Simulation summary

K2PtS2 (Cmc21), under an applied pressure of 2 GPa by r2SCAN meta-GGA => longest K–X distance (X = first-shell neighbor) 4.120 angstrom, volumetric strain -4.686 %
K2AuBr2Cl2 (Cmmm), -1.5% biaxial strain in the (001) plane by r2SCAN meta-GGA => longest K–X distance (X = first-shell neighbor) 3.389 angstrom, out-of-plane strain normal to (001) 0.886 %